The (121) surface of La9In4 (I4/m) was studied in r2SCAN meta-GGA, where its work function equals 2.6 eV.

A (100)-oriented surface of PtTe5 (P2/m) was studied in r²SCAN+rVV10, where its work function equals 4.9 eV.

Within r2SCAN meta-GGA, a (100)-oriented surface of ZrAl2 (zirconium dialuminide) (Fd-3m) is found to have a work function of 3.8 eV.

A (001)-oriented surface of Sn3AgLa3 (Cmcm) was studied in r2SCAN meta-GGA, where its work function equals 3.2 eV.

Within r²SCAN+rVV10, a (012)-oriented surface of Au3Yb (Pmmn) is found to have a work function of 4.7 eV.

A (012)-oriented surface of RuTi3 (Immm) was studied in DFT-LDA, where its work function equals 3.9 eV.

Within r²SCAN+rVV10, the (001) surface of La3CuSn2 (Pnma) is found to have a work function of 3.4 eV.

The (001) surface of CoNi3Si4 (P21/m) (no spin) was studied in r2SCAN meta-GGA, where its work function equals 4.6 eV.